DFT results

rutile TiO2 (space group P42/mnm, No. 136), Pt_{Ti} defect, charge -1, spin 1/2, about D2h symmetry, nucleus: Ti with 6 O at 1.91 to 2.01 Å, 2.95 Å from the atom with the most spin, mean of 2 alike
functional: r2SCAN on HSE06 geometries
remark: not checked against measurements
⁴⁷Ti QCC: 17.5 MHz

single Cl atom inserted into amorphous W2C, in one cell, at the highest saddle of the easiest endless path, with nearby atoms W 2.26, W 2.32, W 2.36, W 2.43, C 2.58 Å away, without zero-point energy
functional: PBEsol on rescaled r2SCAN geometries
remark: not checked against measurements; the glass itself settled at a saddle, which makes this unsure; for H in metallic glasses such barriers are mostly above the measured ones; a learned potential made the glass
Ea,perm (per atom, vs. Cl2 gas): 5.47 eV

HCl-modified (1.4 nm⁻²) reconstructed a-SiO2 surface with OH, recoil ejection of H2O from the surface, H2O given 1.096 eV along the outward surface normal as one unit, without covalent bonds to the substrate, O 2.30 Å beneath the top atom, 1.45 nm² cell, T = 0 K, one MD run
functional: r2SCAN molecular dynamics
remark: may be off, as the trajectory didn't conserve energy well; a learned potential made the glass
largest slab-atom displacement at the moment the ejected H2O comes clear: 1.03 Å

tetragonal NbAl3 (space group I4/mmm, No. 139), Zr_{Al} defect, lowest-energy inequivalent site
functional: r2SCAN
Bader charge on Zr: 0.93 e
magnetic moment on the Zr atom: 0 μB
relaxation volume ΔV_rel: 10.0 Å^3
shortest Zr-Nb interatomic distance: 2.83 Å
shortest Zr-Al interatomic distance: 2.91 Å